DFT results

[HSE06@PBE] Hf2N2O (No. 12): calculated band gap E_g = 3.22 eV
[HSE06 hybrid DFT] Ag7Pb3 (No. 12), at 5 gigapascals: calculated band gap E_g = 0.00 eV
[GW (G₀W₀@PBE)] wurtzite lithium bromide, at 1.5 gigapascals: calculated band gap E_g = 7.52 eV; vs experiment: LiBr (rock salt, Fm-3m) at ambient pressure: band gap 7.6 eV (mostly low-temperature values)
[DFT (PBEsol)] Zr2MnZn (No. 123): calculated band gap E_g = 0.00 eV
[r2SCAN-L] Cd3Sn2Se2Te3 (C2/m): calculated band gap E_g = 0.00 eV
[r2SCAN+D3(BJ)] C8H8N18O8 (P-1), +2% biaxial strain in the (001) plane: calculated band gap E_g = 1.89 eV
[HSE06 hybrid DFT] InGa3As2Sb2 (Pmm2): calculated band gap E_g = 0.35 eV
[HSE06 hybrid DFT] Hf4CN2 (P1): calculated band gap E_g = 0.00 eV
[GW (G₀W₀@HSE06)] B-Ta2O5 (C2/c), +1% biaxial strain in the (100) plane: calculated band gap E_g = 5.08 eV; vs experiment: unstrained Ta2O5 (phase not stated): band gap 3.85 eV (crystalline)
[DFT-LDA] Rh4InAl3 (No. 123), (001) biaxial strain, ε = -1%: calculated band gap E_g = 0.00 eV
[DD-r2SCANH] CsScZnF6 (No. 149): calculated band gap E_g = 11.46 eV
[SCAN+rVV10] ZrSnS3Se (No. 8): calculated band gap E_g = 0.00 eV